| crystal | space group | case | method | remark | result |
|---|---|---|---|---|---|
| α-quartz silicon(IV) oxide | P3₂21 | palladium-on-silicon substitution, net spin 1 μB at charge -1 and 0 μB at charge -2, in a metastable form at charge -1 | HISS | a lower state was found; such values missed their lab check | ΔE_rel at q = -1, initial geometry q = -2 1.24 eV; Huang–Rhys factor for lattice relaxation after the charge-state change -2 → -1, evaluated in charge state -1 48; accepting-mode phonon energy ħΩ for charge state -1, along the -1/-2 configuration coordinate 20 meV; ΔE_rel at q = -2, initial geometry q = -1 1.27 eV; Huang–Rhys factor for lattice relaxation after the charge-state change -1 → -2, evaluated in charge state -2 39; accepting-mode phonon energy ħΩ for charge state -2, along the -1/-2 configuration coordinate 26 meV |
| Si (elemental silicon) | - | tin–vacancy pair, net spin 2 μB at charge 0 and 1 μB at charge -1 | HISS | it has rearranged away from the named sites; the spin is unsure; such values missed their lab check | ΔE_rel at q = 0, initial geometry q = -1 0.10 eV; Huang–Rhys factor for lattice relaxation after the charge-state change -1 → 0, evaluated in charge state 0 12; accepting-mode phonon energy ħΩ for charge state 0, along the 0/-1 configuration coordinate 8 meV; ΔE_rel at q = -1, initial geometry q = 0 0.17 eV; Huang–Rhys factor for lattice relaxation after the charge-state change 0 → -1, evaluated in charge state -1 16; accepting-mode phonon energy ħΩ for charge state -1, along the 0/-1 configuration coordinate 10 meV |
| wurtzite GaN | P63mc | interstitial W, net spin 1 μB at charge +1 and 0 μB at charge 0 | HISS | the same atoms are lower as another defect; such values missed their lab check | ΔE_rel at q = +1, initial geometry q = 0 0.54 eV; Huang–Rhys factor for lattice relaxation after the charge-state change 0 → +1, evaluated in charge state +1 16; accepting-mode phonon energy ħΩ for charge state +1, along the +1/0 configuration coordinate 28 meV; ΔE_rel at q = 0, initial geometry q = +1 0.56 eV; Huang–Rhys factor for lattice relaxation after the charge-state change +1 → 0, evaluated in charge state 0 16; accepting-mode phonon energy ħΩ for charge state 0, along the +1/0 configuration coordinate 28 meV |
| wurtzite AlN | P63mc | Cd on Al's site, net spin 1 μB at charge 0 and 0 μB at charge -1 | HSE | such values missed their lab check | ΔE_rel at q = 0, initial geometry q = -1 0.53 eV; Huang–Rhys factor for lattice relaxation after the charge-state change -1 → 0, evaluated in charge state 0 11; accepting-mode phonon energy ħΩ for charge state 0, along the 0/-1 configuration coordinate 37 meV; ΔE_rel at q = -1, initial geometry q = 0 0.61 eV; Huang–Rhys factor for lattice relaxation after the charge-state change 0 → -1, evaluated in charge state -1 12; accepting-mode phonon energy ħΩ for charge state -1, along the 0/-1 configuration coordinate 42 meV |
| cubic boron monoarsenide | - | boron vacancy, net spin 3 μB at charge 0 and 2 μB at charge -1 | HSE | the spin is unsure; such values missed their lab check | ΔE_rel at q = 0, initial geometry q = -1 0.17 eV; Huang–Rhys factor for lattice relaxation after the charge-state change -1 → 0, evaluated in charge state 0 7.9; accepting-mode phonon energy ħΩ for charge state 0, along the 0/-1 configuration coordinate 21 meV; ΔE_rel at q = -1, initial geometry q = 0 0.14 eV; Huang–Rhys factor for lattice relaxation after the charge-state change 0 → -1, evaluated in charge state -1 7.3; accepting-mode phonon energy ħΩ for charge state -1, along the 0/-1 configuration coordinate 20 meV |
| monoclinic HfO2 | P21/c | interstitial Hf, net spin 1 μB at charge +1 and 0 μB at charge 0, in a metastable form at charge 0 | HISS | such values missed their lab check | ΔE_rel at q = +1, initial geometry q = 0 0.83 eV; Huang–Rhys factor for lattice relaxation after the charge-state change 0 → +1, evaluated in charge state +1 24; accepting-mode phonon energy ħΩ for charge state +1, along the +1/0 configuration coordinate 26 meV; ΔE_rel at q = 0, initial geometry q = +1 0.69 eV; Huang–Rhys factor for lattice relaxation after the charge-state change +1 → 0, evaluated in charge state 0 20; accepting-mode phonon energy ħΩ for charge state 0, along the +1/0 configuration coordinate 24 meV |
| monoclinic zirconium(IV) oxide | P2₁/c | mercury-on-zirconium substitution, net spin 0 μB at charge +2 and 1 μB at charge +1 | HSE | such values missed their lab check | ΔE_rel at q = +2, initial geometry q = +1 0.95 eV; Huang–Rhys factor for lattice relaxation after the charge-state change +1 → +2, evaluated in charge state +2 26; accepting-mode phonon energy ħΩ for charge state +2, along the +2/+1 configuration coordinate 30 meV; ΔE_rel at q = +1, initial geometry q = +2 1.14 eV; Huang–Rhys factor for lattice relaxation after the charge-state change +2 → +1, evaluated in charge state +1 35; accepting-mode phonon energy ħΩ for charge state +1, along the +2/+1 configuration coordinate 27 meV |
| beta-gallium sesquioxide | - | iron-on-gallium substitution, on the Ga site with 6 O neighbours at a mean 2.00 Å, net spin 5 μB at charge 0 and 4 μB at charge -1 | r²SCAN | one charge would lose its carrier to a band; this level is far from its measurements; such values missed their lab check | ΔE_rel at q = 0, initial geometry q = -1 0.76 eV; Huang–Rhys factor for lattice relaxation after the charge-state change -1 → 0, evaluated in charge state 0 13; accepting-mode phonon energy ħΩ for charge state 0, along the 0/-1 configuration coordinate 50 meV; accepting-mode phonon energy ħΩ for charge state -1, along the 0/-1 configuration coordinate 39 meV |
| MgO (magnesium monoxide) | - | phosphorus-on-oxygen substitution, net spin 1 μB at charge 0 and 0 μB at charge -1 | DD-r²SCAN | such values missed their lab check | ΔE_rel at q = 0, initial geometry q = -1 1.12 eV; Huang–Rhys factor for lattice relaxation after the charge-state change -1 → 0, evaluated in charge state 0 17; accepting-mode phonon energy ħΩ for charge state 0, along the 0/-1 configuration coordinate 58 meV; ΔE_rel at q = -1, initial geometry q = 0 1.15 eV; Huang–Rhys factor for lattice relaxation after the charge-state change 0 → -1, evaluated in charge state -1 17; accepting-mode phonon energy ħΩ for charge state -1, along the 0/-1 configuration coordinate 59 meV |
| InGaZnO₄ (indium gallium zinc oxide) | P2/m | complex formed by the oxygen vacancy and a tin-on-gallium substitution, with its cations ordered, on the O site with 2 Ga + 2 Zn neighbours at a mean 1.99 Å, net spin 0 μB at charge +3 and 1 μB at charge +2, in a metastable form at charge +3 | r²SCAN | one charge is never the lowest (negative U); the pair isn't bound at some charges; one charge would lose its carrier to a band; such values missed their lab check | ΔE_rel at q = +3, initial geometry q = +2 0.92 eV; Huang–Rhys factor for lattice relaxation after the charge-state change +2 → +3, evaluated in charge state +3 49; accepting-mode phonon energy ħΩ for charge state +3, along the +3/+2 configuration coordinate 15 meV; ΔE_rel at q = +2, initial geometry q = +3 1.30 eV; Huang–Rhys factor for lattice relaxation after the charge-state change +3 → +2, evaluated in charge state +2 58; accepting-mode phonon energy ħΩ for charge state +2, along the +3/+2 configuration coordinate 19 meV |
| 4H-carborundum | P6₃mc | niobium-on-silicon substitution, on the quasi-cubic site of Si, net spin 1 μB at charge 0 and 2 μB at charge -1 | r²SCAN | such values missed their lab check | ΔE_rel at q = 0, initial geometry q = -1 0.34 eV; Huang–Rhys factor for lattice relaxation after the charge-state change -1 → 0, evaluated in charge state 0 8.0; accepting-mode phonon energy ħΩ for charge state 0, along the 0/-1 configuration coordinate 34 meV; ΔE_rel at q = -1, initial geometry q = 0 0.30 eV; Huang–Rhys factor for lattice relaxation after the charge-state change 0 → -1, evaluated in charge state -1 7.4; accepting-mode phonon energy ħΩ for charge state -1, along the 0/-1 configuration coordinate 32 meV |
| zinc-blende SiGe | F-43m | vacancy of Si next to a vacancy of Si, an ordered alloy, net spin 1 μB at charge +1 and 0 μB at charge 0 | HSE | the same atoms are lower as another defect; it has rearranged away from the named sites; the spin is unsure; may be a broken-symmetry spin state; such values missed their lab check | ΔE_rel at q = +1, initial geometry q = 0 0.08 eV; Huang–Rhys factor for lattice relaxation after the charge-state change 0 → +1, evaluated in charge state +1 7.0; accepting-mode phonon energy ħΩ for charge state +1, along the +1/0 configuration coordinate 11 meV; ΔE_rel at q = 0, initial geometry q = +1 0.14 eV; Huang–Rhys factor for lattice relaxation after the charge-state change +1 → 0, evaluated in charge state 0 11; accepting-mode phonon energy ħΩ for charge state 0, along the +1/0 configuration coordinate 13 meV |
| beta-trisilicon tetranitride | P6₃/m | complex formed by hydrogen at an interstitial site and a carbon-on-silicon substitution, net spin 0 μB at charge -1 and 1 μB at charge -2 | HSE | it has rearranged away from the named sites; one charge is never the lowest (negative U); from an extrapolated curve; such values missed their lab check | ΔE_rel at q = -2, initial geometry q = -1 2.21 eV |
| diamond-cubic Ge | Fd-3m | S on Ge's site, net spin 0 μB at charge +2 and 1 μB at charge +1 | HISS | such values missed their lab check | ΔE_rel at q = +2, initial geometry q = +1 0.03 eV; Huang–Rhys factor for lattice relaxation after the charge-state change +1 → +2, evaluated in charge state +2 1.3; accepting-mode phonon energy ħΩ for charge state +2, along the +2/+1 configuration coordinate 21 meV; ΔE_rel at q = +1, initial geometry q = +2 0.03 eV; Huang–Rhys factor for lattice relaxation after the charge-state change +2 → +1, evaluated in charge state +1 1.3; accepting-mode phonon energy ħΩ for charge state +1, along the +2/+1 configuration coordinate 21 meV |
| ordered Hf₀.₅Zr₀.₅O₂ | Pc | hydrogen at an interstitial site, net spin 1 μB at charge 0 and 0 μB at charge -1 | HISS | one charge is never the lowest (negative U); a lower electronic state was found; such values missed their lab check | ΔE_rel at q = 0, initial geometry q = -1 2.26 eV; ΔE_rel at q = -1, initial geometry q = 0 3.69 eV |
| GaAs (gallium monoarsenide) | - | arsenic vacancy, net spin 0 μB at charge +3 and 1 μB at charge +2 | DD-r²SCAN | one charge is never the lowest (negative U); such values missed their lab check | ΔE_rel at q = +3, initial geometry q = +2 0.42 eV; Huang–Rhys factor for lattice relaxation after the charge-state change +2 → +3, evaluated in charge state +3 33; accepting-mode phonon energy ħΩ for charge state +3, along the +3/+2 configuration coordinate 12 meV; ΔE_rel at q = +2, initial geometry q = +3 0.33 eV; Huang–Rhys factor for lattice relaxation after the charge-state change +3 → +2, evaluated in charge state +2 28; accepting-mode phonon energy ħΩ for charge state +2, along the +3/+2 configuration coordinate 11 meV |
| hexagonal La2O3 | P-3m1 | Zn on La's site, net spin 1 μB at charge -2 and 0 μB at charge -3 | HISS | one charge is never the lowest (negative U); such values missed their lab check | ΔE_rel at q = -2, initial geometry q = -3 1.72 eV; Huang–Rhys factor for lattice relaxation after the charge-state change -3 → -2, evaluated in charge state -2 58; accepting-mode phonon energy ħΩ for charge state -2, along the -2/-3 configuration coordinate 26 meV; ΔE_rel at q = -3, initial geometry q = -2 1.38 eV; Huang–Rhys factor for lattice relaxation after the charge-state change -2 → -3, evaluated in charge state -3 61; accepting-mode phonon energy ħΩ for charge state -3, along the -2/-3 configuration coordinate 19 meV |
| α-aluminum(III) oxide | R3̄c | ruthenium at an interstitial site, net spin 0 μB at charge +2 and 1 μB at charge +1 | DD-r²SCAN | such values missed their lab check | ΔE_rel at q = +2, initial geometry q = +1 1.80 eV; Huang–Rhys factor for lattice relaxation after the charge-state change +1 → +2, evaluated in charge state +2 23; accepting-mode phonon energy ħΩ for charge state +2, along the +2/+1 configuration coordinate 71 meV; ΔE_rel at q = +1, initial geometry q = +2 1.84 eV; Huang–Rhys factor for lattice relaxation after the charge-state change +2 → +1, evaluated in charge state +1 25; accepting-mode phonon energy ħΩ for charge state +1, along the +2/+1 configuration coordinate 67 meV |